Simulation summary

AsGa3N4 (space group P3m1)
functional: PET-OMat-S (machine-learned potential)
c11: 255.3 GPa
c12: 93.93 GPa
c13: 57.65 GPa
c33: 155.2 GPa
c44: -66.17 GPa

Ba3SnHf2O9 (space group P4/mmm)
functional: DFT-PBEsol
lowest zone-centre optic mode frequency (negative when imaginary): 69.24 cm-1

thiospinel CoNi2S4 (space group Fd-3m), -2% biaxial strain in the (100) plane
functional: DFT-PBE
calculated electronic band gap: 0.0 eV
experiment: unstrained CoNi2S4 (spinel, Fd-3m): band gap 0 eV (metallic, no gap)

thortveitite-type Y2Si2O7, -3% biaxial strain in (100), no Poisson relaxation
functional: HSE06@PBE
calculated smallest direct gap: 6.739 eV